{"formula": "InAlGaAs3", "sg": "C2221", "xc": "AM05", "atomic volume [Å³ per atom]": 24.6}
{"formula": "In", "case": "(001) film, about 12 Å thick, with Mg for the outermost In", "xc": "DFT (PBEsol)", "work function Φ [eV]": 3.40}
{"formula": "D023 ZrAl3", "sg": "I4/mmm", "case": "neutral Al vacancy (site 2 of 3), 40-atom cell, Al-rich", "xc": "DFT (PBEsol)", "ΔEf [eV]": 2.46}
{"formula": "3R-copper indium oxide", "xc": "r2SCAN+D3(BJ)", "calculated energy band gap [eV]": 0.55}